When NbRh₂Cu intermetallic in No. 225 is calculated with hybrid DFT (HSE06), the minimum optical phonon frequency ω_min at the Γ point (imaginary modes negative) is 180.4 cm^-1.
We ran PET-MAD-S 1.6 (machine-learned potential) on Ti2NbGe6 in C222 and found that its minimum optical phonon frequency ω_min at the Γ point (imaginary modes negative) is 106.9 cm^-1.
When Ca₂O₂Cl₃ in No. 12 (-2% uniaxial deformation along [100]) is calculated with DFT-PBEsol, the minimum optical phonon frequency ω_min at the Γ point (imaginary modes negative) is 88.94 cm^-1.
We ran SevenNet-0+D3(BJ) (machine-learned potential) on the beryllium copper gallium selenide BeCuGaSe₃ in No. 8 and found that its minimum optical phonon frequency ω_min at the Γ point (imaginary modes negative) is 66.27 cm^-1.
When TaAu intermetallic in No. 63 (fixed TaPt cell) is calculated with HSE12s, the minimum optical phonon frequency ω_min at the Γ point (imaginary modes negative) is 60.26 cm^-1.
We ran hybrid DFT (HSE06) on the barium tantalum sulfide BaTa₂S₆ in No. 162 and found that its minimum optical phonon frequency ω_min at the Γ point (imaginary modes negative) is -57.17 cm^-1.
We ran DFT-PBEsol on the ruthenium palladium platinum oxide Ru₂PdPtO₈ in No. 71 and found that its minimum optical phonon frequency ω_min at the Γ point (imaginary modes negative) is -64.48 cm^-1.
When ScTiAg4Al2 in P4/mmm is calculated with DFT-PBEsol, the minimum optical phonon frequency ω_min at the Γ point (imaginary modes negative) is 42.26 cm^-1, the phonon-limited in-plane resistivity ρab at room temperature is 20.65 μΩ cm, the c-axis electron-phonon resistivity at room temperature is 21.70 μΩ cm, the e-ph coupling constant is 0.253 and the electronic mean free path at room temperature is 8.980 nm.
We ran DFT-PBEsol on Zr₂RuIn intermetallic in No. 123 (at a pressure of 4 GPa) and found that its minimum optical phonon frequency ω_min at the Γ point (imaginary modes negative) is 88.90 cm^-1.
We ran DFT (r2SCAN) on YSc₃In₄ intermetallic in No. 139 and found that its minimum optical phonon frequency ω_min at the Γ point (imaginary modes negative) is 28.44 cm^-1.
We ran hybrid DFT (HSE06) on LaHg₃Al intermetallic in No. 107 and found that its minimum optical phonon frequency ω_min at the Γ point (imaginary modes negative) is 37.91 cm^-1.
When Ta₃ZrW₂ intermetallic in No. 123 (+3% uniaxial deformation along [001]) is calculated with vdW-DF3-opt1, the minimum optical phonon frequency ω_min at the Γ point (imaginary modes negative) is 60.94 cm^-1.